Relaxed structures from a DFT study of these cases:
- an O vacancy with added H and F near the interface of amorphous HfO2 on amorphous InGaZnO4
- an O vacancy near the interface of amorphous HfO2 on amorphous InGaZnO4

They can include metastable forms and reference structures, such as a clean host or a free molecule. Learned potentials proposed many of the starting structures, and made any amorphous part.

A periodic cell (FGa20HHf40In20O159Zn20), relaxed in r2SCAN:
261
Lattice="11 0 0 0 11 0 0 0 26.3517" pbc="T T T"
O 7.973 1.047 0.06
O 6.101 8.438 0.119
In 1.751 9.316 0.276
O 5.2 0.152 0.547
O 4.419 5.782 0.476
Ga 0.872 4.346 0.725
O 3.48 8.292 0.721
In 9.611 2.158 0.92
O 10.404 5.612 0.925
Zn 5.264 2.091 1.054
O 0.216 7.979 1.133
O 7.671 9.797 1.542
O 7.211 5.425 1.647
Zn 6.997 7.484 1.594
In 1.908 1.055 1.945
In 4.881 9.595 1.867
In 9.726 9.57 1.881
O 0.765 10.309 1.872
O 0.735 2.84 1.984
O 1.865 5.373 1.991
Zn 7.306 0.625 2.059
O 3.671 2.177 2.237
Ga 9.005 5.52 2.256
In 3.651 6.633 2.276
O 8.798 7.464 2.322
O 6.66 2.439 2.4
Ga 0.656 6.768 2.475
O 9.294 0.855 2.656
O 9.236 3.674 2.662
O 5.401 7.766 2.801
Zn 2.968 3.802 2.916
Zn 6.219 4.246 2.888
O 3.222 10.452 2.871
O 1.982 7.838 3.139
O 5.875 10.883 3.407
O 4.532 4.9 3.47
Ga 1.617 9.628 3.598
Zn 4.253 0.95 3.742
O 10.473 5.942 3.662
In 0.113 3.858 3.806
Zn 8.151 2.475 3.885
O 10.358 9.305 3.943
O 1.234 0.652 4.107
O 7.672 6.002 4.529
In 9.14 7.618 4.529
In 10.198 0.4 4.602
O 2.004 4.033 4.592
In 5.814 7.223 4.781
O 3.691 6.848 4.93
Ga 6.853 10.407 4.861
O 7.319 8.681 5.003
O 6.767 3.295 5.053
O 8.171 0.715 5.236
O 10.192 2.659 5.205
O 3.737 1.762 5.402
O 2.069 9.455 5.447
In 3.662 4.834 5.563
Ga 7.265 4.834 5.9
In 2.022 0.655 6.103
Zn 5.417 2.198 6.085
Ga 3.005 8.027 6.121
O 5.964 0.113 6.332
O 5.642 5.636 6.325
O 9.921 7.537 6.481
O 10.966 10.758 6.487
O 4.76 8.497 6.71
Zn 0.399 8.812 6.773
Ga 10.618 3.08 6.955
Ga 7.714 1.007 7.097
O 0.066 4.792 7.431
O 8.33 4.914 7.402
O 1.827 7.438 7.383
Ga 4.866 10.169 7.482
O 0.99 1.952 7.603
O 3.28 4.514 7.576
Ga 9.751 6.122 7.595
O 6.441 2.276 7.716
Zn 5.544 6.99 7.738
O 3.13 10.747 7.714
O 9.172 2.191 7.763
O 8.434 10.602 8.046
Zn 1.735 5.626 8.096
In 10.382 0.398 8.41
O 7.189 7.292 8.679
O 0.581 9.547 8.817
In 7.781 3.483 8.934
O 5.727 10.444 9.059
Zn 1.987 2.308 9.183
Ga 4.18 4.551 9.269
O 4.489 6.461 9.255
O 10.227 6.697 9.331
In 7.534 9.216 9.267
Ga 2.353 10.024 9.263
Zn 5.46 1.425 9.474
O 3.899 2.707 9.579
O 6.075 4.492 10.02
O 3.619 8.926 9.997
O 2.382 5.417 10.105
Ga 10.866 8.362 10.062
O 2.123 0.498 10.285
O 7.157 1.966 10.274
O 10.104 0.934 10.357
In 6.302 6.612 10.545
Ga 3.13 7.16 10.54
O 8.991 3.984 10.602
O 9.242 9.056 10.595
Ga 9.588 5.712 10.775
O 1.302 2.813 10.944
O 1.368 7.917 11.038
O 6.435 8.761 11.076
Ga 4.896 9.871 11.095
O 4.988 0.701 11.319
In 8.354 0.684 11.343
Zn 0.63 0.605 11.554
In 3.326 1.878 11.617
Ga 1.66 4.465 11.645
O 8.146 6.464 11.615
Zn 6.766 3.346 11.703
O 10.959 5.27 11.906
O 4.524 6.758 11.879
O 3.417 3.947 12.2
In 9.883 3.248 12.472
O 0.234 9.911 12.513
In 8.549 8.465 12.55
O 4.206 9.436 12.778
O 7.93 2.18 12.868
Ga 4.431 5.248 12.89
Ga 1.032 8.303 12.929
O 7.879 10.482 12.911
O 10.713 1.489 13.101
O 6.16 4.529 13.154
O 2.523 1.066 13.349
O 1.994 6.67 13.356
O 10.346 7.507 13.389
Zn 5.516 8.296 13.469
O 1.004 3.895 13.603
Zn 7.698 5.793 13.682
O 7.198 7.617 13.867
Zn 10.301 10.689 13.947
O 9.251 4.624 13.971
Hf 0.162 5.747 14.126
Zn 3.205 10.367 14.091
Hf 7.296 0.909 14.5
Hf 1.29 2.119 14.559
O 4.23 5.47 14.73
O 1.846 8.853 14.682
O 5.503 2.139 14.779
Hf 2.999 7.165 15.192
Hf 5.573 4.083 15.337
O 4.76 8.19 15.32
O 8.86 10.783 15.256
O 0.566 0.291 15.507
O 10.607 2.666 15.649
O 1.593 5.798 15.703
O 6.031 10.755 15.669
O 8.102 2.245 15.784
O 7.178 5.124 15.897
O 10.129 5.88 15.931
O 2.607 2.616 15.967
O 3.253 10.749 16.004
Hf 9.179 4.089 16.127
Hf 4.552 1.203 16.433
Hf 9.801 1.031 16.515
Hf 5.953 8.958 16.738
Hf 1.387 9.745 16.706
O 7.706 7.993 16.841
O 4.874 3.534 17.068
O 2.569 7.884 17.097
O 10.911 8.196 17.094
Hf 0.588 6.266 17.402
O 0.166 4.13 17.576
Hf 7.143 6.184 17.822
O 5.359 7.221 17.815
O 10.575 10.573 17.779
Hf 2.168 3.336 17.852
O 5.933 1.237 17.968
O 8.589 4.601 17.957
Hf 9.216 8.758 18.114
O 3.506 1.675 18.167
O 9.458 1.936 18.285
O 2.169 5.379 18.437
O 2.294 10.136 18.401
O 8.05 10.377 18.432
O 5.186 9.688 18.504
Hf 3.596 8.288 18.93
O 1.181 2.041 18.983
F 6.128 4.83 19.006
Hf 5.187 2.86 19.063
O 8.306 7.15 19.15
H 3.399 3.676 19.324
Hf 10.064 3.713 19.285
O 10.689 6.018 19.33
Hf 9.853 0.383 19.642
Hf 6.455 0.126 19.689
Hf 2.671 0.655 19.73
O 1.634 7.846 19.665
O 10.069 9.07 19.939
O 6.967 2.257 20.047
Hf 1.611 5.892 20.348
O 3.927 6.752 20.275
O 4.658 1.172 20.371
O 8.731 4.617 20.579
O 3.268 9.708 20.605
O 0.709 0.106 20.676
O 9.925 2.119 20.728
O 0.623 4.089 20.726
O 8.243 0.064 20.852
Hf 9.346 6.526 20.919
O 5.046 3.744 21.03
Hf 0.821 9.078 21.082
O 2.498 2.019 21.413
O 6.069 9.852 21.442
Hf 7.283 3.52 21.577
O 0.227 7.034 21.729
Hf 0.588 2.279 21.797
O 8.039 7.812 21.807
Hf 4.583 5.681 21.886
O 6.598 5.387 22.165
O 2.471 5.755 22.177
Hf 8.01 9.734 22.349
Hf 4.249 2.284 22.402
Hf 4.249 9.338 22.363
O 2.169 8.659 22.626
O 10.165 9.518 22.582
O 4.141 0.242 22.923
O 9.07 5.746 22.901
O 6.237 2.324 22.951
O 5.029 7.439 22.969
O 8.666 3.002 23.088
O 4.148 4.221 23.312
O 0.725 0.8 23.452
O 0.445 3.357 23.508
Hf 7.347 6.757 23.539
Hf 1.538 6.956 23.506
O 8.613 0.148 23.959
O 7.289 8.778 24.078
Hf 9.74 4.357 24.245
O 3.332 2.083 24.383
Hf 10.496 10.419 24.361
Hf 7.494 1.927 24.505
O 6.195 0.304 24.644
O 0.12 5.999 24.639
O 4.007 9.301 24.591
O 2.991 6.375 24.747
O 5.906 5.907 24.834
O 0.659 8.625 24.909
Hf 4.195 0.269 25.004
Hf 1.25 2.051 25.007
Hf 4.016 4.379 25.296
O 8.476 6.379 25.301
Hf 4.607 7.451 25.381
O 8.289 3.58 25.522
O 5.576 3.176 25.844
Hf 7.351 10.013 25.801
O 10.849 0.803 25.91
O 10.771 3.348 25.909
Hf 10.167 7.255 25.881
O 9.346 9.258 25.882
O 2.286 3.689 26.057
O 2.417 0.376 26.177
Zn 6.924 4.833 26.17

A periodic cell (FGa20HHf40In20O159Zn20, charge +2), relaxed in r2SCAN:
261
Lattice="11 0 0 0 11 0 0 0 26.3517" pbc="T T T"
O 7.961 1.081 0.035
O 6.071 8.394 0.095
In 1.718 9.31 0.28
O 4.341 5.76 0.443
O 5.207 0.09 0.481
Ga 0.793 4.316 0.732
O 3.45 8.291 0.678
O 10.313 5.563 0.851
In 9.648 2.05 0.993
Zn 5.224 2.028 1.061
O 0.196 7.942 1.135
O 7.634 9.802 1.506
Zn 6.951 7.44 1.581
O 7.165 5.384 1.663
In 4.858 9.571 1.848
In 9.684 9.536 1.897
O 0.734 10.29 1.864
In 1.894 1.026 1.956
O 0.686 2.791 1.974
O 1.801 5.341 1.987
Zn 7.275 0.604 2.075
O 3.642 2.15 2.243
Ga 8.969 5.488 2.24
In 3.622 6.605 2.251
O 8.762 7.446 2.276
O 6.636 2.404 2.391
Ga 0.648 6.766 2.497
O 9.273 0.777 2.671
O 9.215 3.639 2.671
O 5.365 7.742 2.783
Zn 2.951 3.78 2.92
Zn 6.198 4.198 2.95
O 3.203 10.431 2.851
O 1.986 7.824 3.127
O 5.848 10.852 3.406
O 4.499 4.891 3.462
O 10.436 5.926 3.631
Ga 1.608 9.609 3.605
Zn 4.232 0.92 3.752
In 0.092 3.845 3.81
Zn 8.138 2.454 3.905
O 10.346 9.267 3.943
O 1.221 0.615 4.108
O 7.652 5.992 4.51
In 9.116 7.594 4.526
In 10.191 0.365 4.625
O 1.982 4.016 4.59
In 5.785 7.214 4.77
O 3.666 6.835 4.943
Ga 6.837 10.394 4.861
O 6.736 3.305 5.024
O 7.301 8.667 4.986
O 8.16 0.708 5.229
O 10.19 2.632 5.208
O 3.724 1.745 5.404
O 2.06 9.434 5.451
In 3.641 4.824 5.566
Ga 7.254 4.834 5.892
In 2.017 0.632 6.11
Zn 5.405 2.185 6.085
Ga 3 8.015 6.143
O 5.968 0.104 6.338
O 5.633 5.63 6.321
O 9.921 7.525 6.473
O 10.962 10.746 6.507
O 4.763 8.481 6.709
Zn 0.392 8.802 6.784
Ga 10.63 3.067 6.954
Ga 7.724 1 7.096
O 0.072 4.779 7.434
O 8.335 4.912 7.383
O 1.826 7.439 7.418
Ga 4.874 10.15 7.482
O 0.994 1.936 7.618
O 3.277 4.503 7.584
Ga 9.763 6.112 7.588
O 6.453 2.278 7.698
Zn 5.554 6.979 7.736
O 3.141 10.733 7.713
O 9.182 2.183 7.766
Zn 1.736 5.617 8.104
O 8.451 10.611 8.065
In 10.395 0.406 8.441
O 7.2 7.279 8.686
O 0.597 9.557 8.838
In 7.797 3.49 8.913
O 5.743 10.423 9.058
Zn 2.016 2.287 9.18
Ga 4.196 4.543 9.265
O 4.506 6.45 9.262
O 10.257 6.697 9.326
In 7.561 9.202 9.256
Ga 2.376 10.014 9.265
Zn 5.491 1.409 9.44
O 3.928 2.691 9.566
O 6.093 4.488 10.021
O 3.644 8.917 10
O 2.398 5.405 10.119
Ga 10.898 8.354 10.067
O 7.176 1.972 10.249
O 2.168 0.487 10.295
O 10.108 0.955 10.402
In 6.327 6.606 10.547
Ga 3.151 7.155 10.534
O 9.018 3.993 10.576
O 9.275 9.06 10.599
Ga 9.625 5.715 10.768
O 1.33 2.77 10.966
O 1.393 7.915 11.067
O 6.49 8.779 11.097
Ga 4.925 9.864 11.089
O 5.074 0.69 11.32
In 8.318 0.666 11.32
Zn 0.656 0.635 11.556
In 3.4 1.853 11.586
Ga 1.696 4.428 11.64
O 8.177 6.449 11.62
Zn 6.762 3.351 11.676
O 10.987 5.242 11.912
O 4.547 6.766 11.885
O 3.476 3.928 12.178
In 9.863 3.252 12.429
In 8.562 8.455 12.53
O 0.309 9.976 12.563
O 7.935 2.189 12.847
O 4.231 9.437 12.776
Ga 4.467 5.243 12.873
Ga 1.07 8.351 12.946
O 8.066 10.517 12.989
O 6.202 4.543 13.144
O 10.739 1.558 13.188
O 2.626 1.036 13.331
O 2.016 6.718 13.44
O 10.391 7.521 13.357
Zn 5.519 8.26 13.448
O 1.125 3.934 13.6
Zn 7.75 5.812 13.683
O 7.213 7.632 13.854
Zn 10.23 10.71 13.91
O 9.337 4.633 13.988
Hf 0.219 5.766 14.107
Zn 3.314 10.364 14.147
Hf 1.381 2.122 14.444
Hf 7.393 0.972 14.544
O 4.27 5.512 14.716
O 1.889 8.878 14.746
O 5.616 2.205 14.871
Hf 3.022 7.145 15.247
Hf 5.66 4.174 15.322
O 4.73 8.256 15.316
O 8.932 10.858 15.355
O 0.648 0.326 15.513
O 8.35 2.361 15.683
O 6.095 10.862 15.726
O 7.246 5.271 15.817
O 1.659 5.694 15.806
O 2.793 2.592 15.857
O 10.981 2.787 15.884
O 10.197 6.027 15.907
Hf 9.258 4.223 16.138
O 3.369 10.791 16.065
Hf 9.941 1.134 16.525
Hf 4.549 1.354 16.475
Hf 5.862 9.082 16.741
Hf 1.373 9.769 16.657
O 7.595 8.095 16.835
O 5.104 3.72 17.123
O 2.482 7.845 17.148
O 10.878 8.287 17.086
Hf 0.634 6.42 17.413
Hf 1.791 3.338 17.501
O 10.95 4.344 17.602
Hf 7.026 6.259 17.801
O 5.243 7.32 17.827
O 10.487 10.625 17.807
O 8.422 4.63 17.904
O 5.816 1.33 18.077
Hf 9.131 8.836 18.072
O 9.316 1.984 18.261
O 3.402 2.158 18.311
O 2.269 10.265 18.349
O 7.963 10.422 18.53
O 2.14 5.129 18.573
O 5.137 9.794 18.568
O 0.978 2.03 18.73
Hf 3.588 8.406 18.997
Hf 5.193 3.056 19.115
O 8.227 7.217 19.091
Hf 9.88 3.767 19.237
F 6.02 5.072 19.197
O 10.617 6.115 19.293
Hf 9.684 0.434 19.622
Hf 2.512 0.766 19.655
O 1.654 7.786 19.683
Hf 6.316 0.161 19.759
O 10.005 9.041 19.925
O 6.83 2.501 20.196
O 4.535 1.268 20.416
O 8.623 4.767 20.429
Hf 1.384 5.81 20.363
O 0.561 0.216 20.64
O 4.218 7.371 20.579
O 3.037 9.877 20.613
O 9.634 2.228 20.714
O 4.239 3.891 20.766
O 0.418 4.047 20.756
O 8.119 0.132 20.911
Hf 9.259 6.639 20.854
H 2.397 3.085 20.956
Hf 0.782 9.128 21.042
O 2.248 2.226 21.397
O 5.983 9.864 21.448
Hf 7.625 3.555 21.712
O 0.118 7.046 21.731
Hf 4.527 5.723 21.821
O 7.942 7.784 21.828
Hf 0.19 2.295 21.973
O 6.472 5.224 22.113
O 2.435 5.858 22.067
Hf 4.164 9.268 22.295
Hf 4.272 2.313 22.391
Hf 7.939 9.723 22.371
O 10.114 9.537 22.549
O 2.08 8.683 22.604
O 8.887 5.499 22.789
O 4.055 0.255 22.852
O 6.253 2.463 22.911
O 8.943 2.771 23.143
O 5.034 7.398 23.088
O 4.134 4.248 23.274
O 0.612 0.836 23.427
Hf 7.229 6.688 23.531
Hf 1.478 6.981 23.491
O 0.474 3.446 23.568
O 8.553 0.075 23.98
O 7.243 8.74 24.077
O 3.279 2.095 24.308
Hf 9.688 4.424 24.337
Hf 10.44 10.377 24.377
Hf 7.493 1.891 24.507
O 3.976 9.297 24.509
O 6.151 0.332 24.58
O 0.054 6.026 24.601
O 2.923 6.371 24.703
Hf 4.148 0.255 24.938
O 5.864 5.851 24.86
O 0.617 8.615 24.904
Hf 1.216 2.043 25.017
O 8.483 6.373 25.175
O 8.094 3.668 25.349
Hf 3.936 4.364 25.264
Hf 4.568 7.433 25.345
Hf 7.279 9.999 25.787
O 10.841 0.739 25.902
O 5.443 3.144 25.87
O 10.657 3.279 25.926
Hf 10.117 7.265 25.888
O 9.295 9.24 25.876
O 2.195 3.678 26.035
O 2.404 0.386 26.143
Zn 6.75 4.747 26.244

A periodic cell (FGa20HHf40In20O159Zn20, charge +2), relaxed in r2SCAN:
261
Lattice="11 0 0 0 11 0 0 0 26.3517" pbc="T T T"
O 7.888 1.035 0.057
O 6.064 8.375 0.077
In 1.711 9.292 0.273
O 4.349 5.715 0.425
O 5.161 0.083 0.489
Ga 0.843 4.329 0.731
O 3.44 8.258 0.696
In 9.534 2.152 0.934
O 10.329 5.564 0.857
Zn 5.23 2.037 1.034
O 0.216 7.933 1.118
O 7.601 9.775 1.524
Zn 6.975 7.502 1.604
O 7.163 5.425 1.689
In 1.865 1.037 1.944
In 4.841 9.571 1.864
In 9.68 9.571 1.879
O 0.728 10.286 1.857
O 0.719 2.832 1.985
O 1.825 5.364 1.983
Zn 7.266 0.597 2.082
O 3.642 2.151 2.205
Ga 8.977 5.506 2.24
In 3.635 6.588 2.256
O 8.794 7.463 2.271
O 6.635 2.422 2.357
Ga 0.655 6.773 2.495
O 9.263 0.816 2.639
O 9.209 3.654 2.659
O 5.364 7.746 2.785
O 3.189 10.442 2.847
Zn 2.945 3.763 2.925
Zn 6.201 4.209 2.946
O 1.985 7.832 3.139
O 5.838 10.868 3.406
O 4.494 4.883 3.459
O 10.443 5.932 3.63
Ga 1.597 9.616 3.6
Zn 4.217 0.937 3.732
In 0.095 3.853 3.802
Zn 8.138 2.459 3.886
O 10.341 9.294 3.933
O 1.218 0.632 4.098
O 7.664 6.013 4.516
In 9.128 7.614 4.522
In 10.187 0.389 4.608
O 1.984 4.027 4.594
In 5.795 7.227 4.775
O 3.678 6.843 4.939
Ga 6.835 10.409 4.857
O 6.742 3.319 5.008
O 7.307 8.684 4.973
O 8.159 0.723 5.22
O 10.19 2.648 5.203
O 3.727 1.76 5.391
O 2.06 9.449 5.449
In 3.646 4.832 5.562
Ga 7.263 4.843 5.886
In 2.018 0.647 6.101
Zn 5.41 2.195 6.074
Ga 3.003 8.027 6.132
O 5.971 0.119 6.336
O 5.64 5.637 6.319
O 9.929 7.543 6.469
O 10.962 10.767 6.496
O 4.768 8.493 6.703
Zn 0.399 8.822 6.778
Ga 10.637 3.08 6.948
Ga 7.73 1.014 7.09
O 0.079 4.792 7.43
O 8.343 4.925 7.379
O 1.833 7.452 7.41
Ga 4.878 10.163 7.478
O 1.001 1.95 7.615
O 3.284 4.513 7.582
Ga 9.771 6.126 7.581
O 6.459 2.295 7.688
Zn 5.56 6.991 7.732
O 3.145 10.75 7.708
O 9.189 2.197 7.762
Zn 1.744 5.631 8.098
O 8.457 10.625 8.059
In 10.401 0.42 8.435
O 7.206 7.296 8.683
O 0.605 9.57 8.831
In 7.806 3.503 8.908
O 5.748 10.437 9.052
Zn 2.023 2.301 9.178
Ga 4.205 4.556 9.26
O 4.514 6.463 9.258
O 10.263 6.709 9.322
In 7.567 9.219 9.253
Ga 2.382 10.031 9.26
Zn 5.498 1.422 9.438
O 3.935 2.705 9.566
O 6.104 4.503 10.014
O 3.65 8.932 9.997
O 2.405 5.419 10.116
Ga 10.907 8.366 10.061
O 7.186 1.983 10.245
O 2.173 0.501 10.295
O 10.117 0.966 10.399
In 6.336 6.622 10.544
Ga 3.157 7.17 10.527
O 9.019 4.005 10.581
O 9.286 9.075 10.596
Ga 9.634 5.727 10.766
O 1.337 2.784 10.965
O 1.399 7.928 11.066
O 6.499 8.797 11.095
Ga 4.931 9.876 11.088
O 5.078 0.702 11.316
In 8.329 0.682 11.324
Zn 0.662 0.644 11.558
In 3.407 1.867 11.586
Ga 1.705 4.442 11.636
O 8.189 6.467 11.617
Zn 6.784 3.37 11.667
O 10.996 5.254 11.911
O 4.555 6.784 11.877
O 3.483 3.944 12.178
In 9.879 3.266 12.433
In 8.578 8.474 12.529
O 0.32 9.987 12.572
O 7.949 2.207 12.849
O 4.241 9.448 12.777
Ga 4.471 5.264 12.867
Ga 1.08 8.36 12.948
O 8.083 10.534 12.995
O 6.216 4.568 13.127
O 10.752 1.569 13.193
O 2.636 1.052 13.335
O 2.028 6.729 13.442
O 10.402 7.53 13.361
Zn 5.534 8.281 13.453
O 1.131 3.943 13.602
Zn 7.778 5.835 13.679
O 7.228 7.652 13.852
Zn 10.257 10.723 13.93
O 9.351 4.643 13.994
Hf 0.229 5.774 14.11
Zn 3.314 10.373 14.143
Hf 7.417 0.983 14.548
Hf 1.39 2.135 14.452
O 4.288 5.526 14.713
O 5.634 2.215 14.846
O 1.901 8.89 14.751
Hf 5.698 4.191 15.279
Hf 3.031 7.158 15.253
O 4.744 8.265 15.322
O 8.956 10.877 15.371
O 0.662 0.344 15.528
O 8.366 2.375 15.7
O 6.111 10.872 15.716
O 7.271 5.29 15.807
O 1.665 5.704 15.806
O 2.806 2.61 15.86
O 0.002 2.805 15.906
O 10.205 6.036 15.912
O 3.386 10.811 16.058
Hf 9.265 4.237 16.157
Hf 4.562 1.371 16.448
Hf 9.96 1.148 16.555
Hf 5.875 9.097 16.744
Hf 1.385 9.783 16.677
O 7.606 8.109 16.835
O 5.164 3.721 17.085
O 10.886 8.303 17.088
O 2.489 7.86 17.154
Hf 0.631 6.431 17.41
Hf 1.79 3.355 17.503
O 10.938 4.352 17.636
Hf 7.031 6.277 17.8
O 5.253 7.342 17.844
O 10.501 10.635 17.825
O 8.413 4.637 17.918
O 5.855 1.336 18.049
Hf 9.142 8.851 18.082
O 9.32 1.983 18.302
O 3.445 2.205 18.311
O 2.301 10.265 18.355
O 7.971 10.429 18.535
O 2.13 5.166 18.564
O 5.15 9.817 18.57
O 1.007 2.014 18.703
Hf 5.291 3.049 19.034
Hf 3.577 8.459 19.003
O 8.214 7.237 19.102
F 6.034 5.074 19.185
Hf 9.865 3.759 19.275
O 10.604 6.176 19.288
Hf 9.698 0.439 19.661
Hf 2.559 0.824 19.674
O 1.664 7.823 19.701
Hf 6.331 0.15 19.767
O 10.002 9.063 19.938
O 6.873 2.559 20.187
O 4.609 1.302 20.411
Hf 1.358 5.84 20.352
O 8.635 4.774 20.469
O 0.587 0.215 20.634
H 3.224 3.692 20.61
O 4.138 4.03 20.594
O 4.223 7.467 20.644
O 3.061 9.917 20.617
O 0.438 4.074 20.71
O 9.732 2.209 20.782
O 8.113 0.151 20.919
Hf 9.244 6.658 20.856
Hf 0.782 9.153 21.051
O 2.359 2.151 21.345
O 5.983 9.877 21.457
O 0.097 7.059 21.743
Hf 7.574 3.595 21.764
O 7.935 7.797 21.844
Hf 0.431 2.275 21.869
Hf 4.494 5.851 21.92
O 6.408 5.25 22.08
O 2.413 5.884 22.052
Hf 4.155 9.26 22.282
Hf 4.182 2.211 22.405
Hf 7.939 9.753 22.395
O 2.077 8.682 22.598
O 10.093 9.566 22.55
O 8.833 5.496 22.832
O 4.033 0.214 22.877
O 6.17 2.464 22.888
O 5.047 7.427 23.13
O 4.073 4.213 23.203
O 8.715 2.845 23.285
O 0.638 0.811 23.438
O 0.402 3.39 23.531
Hf 7.24 6.704 23.546
Hf 1.443 6.992 23.5
O 8.511 0.078 24.015
O 7.271 8.726 24.092
O 3.283 2.069 24.337
Hf 9.662 4.38 24.378
Hf 10.407 10.414 24.381
O 3.922 9.258 24.539
O 6.107 0.294 24.578
Hf 7.317 1.971 24.601
O 0.017 6.019 24.589
O 2.931 6.338 24.659
O 5.843 5.793 24.822
O 0.595 8.607 24.893
Hf 4.113 0.206 24.969
Hf 1.187 2.038 25.015
Hf 3.973 4.319 25.206
O 8.442 6.343 25.229
Hf 4.548 7.406 25.381
O 8.2 3.6 25.624
O 5.537 3.062 25.752
Hf 7.277 10.002 25.786
O 10.784 0.783 25.904
O 10.721 3.308 25.929
Hf 10.104 7.258 25.899
O 9.295 9.242 25.909
O 2.234 3.68 26.013
O 2.358 0.368 26.147
Zn 6.812 4.829 26.246
